Computed values

Crystal & Symmetry & Case & Theory & Result \\
\hline
MgCo6GaC2 & Fm-3m & neutral C vacancy, 40-atom cell & PBEsol+DMFT & maximum long-time d-shell magnetic moment in the paramagnetic phase 0.542 μB; max. d-shell μ$_{inst}$ 1.523 μB \\
TbNiSb$_{2}$ & P4/nmm & (100) facet, thickness t = 8.6 Å & PBEsol+DMFT & maximum long-time d-shell magnetic moment in the paramagnetic phase 0.114 μB; max. d-shell μ$_{inst}$ 0.973 μB; quasiparticle mass enhancement 1.165 \\
MgMnCr4Se8 & F-43m & neutral Cr vacancy, 28-atom cell & PBEsol+DMFT & maximum long-time d-shell magnetic moment in the paramagnetic phase 4.651 μB; max. d-shell μ$_{inst}$ 4.694 μB \\
TiSn$_{2}$S$_{6}$ & - & substitutional vanadium impurity at the Sn site in a sheet, 25% V doping & PBEsol+DMFT & maximum long-time d-shell magnetic moment in the paramagnetic phase 1.117 μB; max. d-shell μ$_{inst}$ 1.953 μB \\